DFT results

We ran PET-OMat-S (machine-learned potential) on Ba2MgSn2 (#12) and found that its K0 is 29 GPa.